Crystal & Space group & System & Functional & E_vac − E_F [eV] \\
\hline
(010) ε-Cu3Sb surface & - & outermost layer CuSb, subsurface 2 Cu & r²SCAN & 4.75 \\
(111) Heusler GaIr2Mn surface & - & outermost layer Ir, subsurface Mn & r²SCAN & 5.00 \\
SrNi2P2 & I4/mmm & (001) surface, ending in P over 2 Ni & r²SCAN & 5.00 \\
Ba12Pd5Pt & C2/m & (001) surface, ending in 3 Ba over Pd2Pt & r²SCAN+rVV10 & 2.49 \\
(11-21) InPtTh surface & P-62m & outermost layer PtIn, subsurface Th & r²SCAN & 3.95 \\
CaY3In2 & Pmma & (100) surface, ending in CaY over Y2In2 & r²SCAN & 2.33 \\
(100) Ge2Ni surface & Cmce & outermost layer a half-occupied layer of Ge, subsurface Ni & r²SCAN & 4.73 \\
(211) Fe4P12Tb surface & Im-3 & outermost layer P, subsurface TbFe2 & r²SCAN & 4.07 \\
(100) L12 MnZn3 surface & - & outermost layer 2 Zn, subsurface MnZn & r²SCAN & 4.30 \\
(001) Ca2Ir2Si surface & C2/c & outermost layer a half-occupied layer of Si, subsurface Ca & r²SCAN & 2.97 \\
(11-24) SmTlZn surface & P63/mmc & outermost layer SmTlZn, subsurface SmTlZn & r²SCAN & 3.63 \\
(101) D023-Ga3Zr surface & I4/mmm & outermost layer Ga, subsurface Ga and Zr & r²SCAN & 4.15 \\
(111) Al16Co7Ti6 surface & Fm-3m & outermost layer 3 Ti, subsurface 3 Al & r²SCAN & 4.00 \\
(001) BiTe5Y5 surface & C2/m & outermost layer a half-occupied layer of Te, subsurface YTe & r²SCAN+rVV10 & 3.86 \\
(110) TaW surface & Pm-3m & outermost layer TaW, subsurface TaW & r²SCAN & 4.85 \\
(110) Ba5In4Sr4 surface & I4/m & outermost layer Sr, subsurface In & r²SCAN & 2.67 \\